## Be3Mn (Pm-3m), (111) face, t_film = 5.6 Å
LDA results
net magnetization: 0.00 Bohr magnetons per atom

## rock-salt nickelous oxide
GGA-PBE results
net magnetization: 0.88 Bohr magnetons per atom

## SrBaRhO4 (I4mm)
HSE results
remark: doubtful
net magnetization: 0.14 Bohr magnetons per atom

## Ni3Au2 (R-3m)
GGA-PBE results
net magnetization: 0.34 Bohr magnetons per atom